| compound | case | method | remark | forward reaction barrier from the adsorbed state [eV] | saddle-point energy relative to the separated reactants [eV] |
|---|---|---|---|---|---|
| hydroxylated monoclinic HfO$_2$(-111) with 2.3 terminal and 2.3 bridging OH/nm² | reaction O-Si(OEt)3* + H2O → O-Si(OH)(OEt)2* + EtOH (co-reactant's ligand exchange; following O-H* + Si(OEt)4 → O-Si(OEt)3* + EtOH; the grafted Si is bonded to two O of the surface), 1.31 nm² cell | HSE06-D3(BJ)//r²SCAN+rVV10 | r2SCAN+rVV10 missed its lab check on barriers; a higher saddle may lie on the way; the barrier may be largely the molecule's release from another site | 1.81 | 0.52 |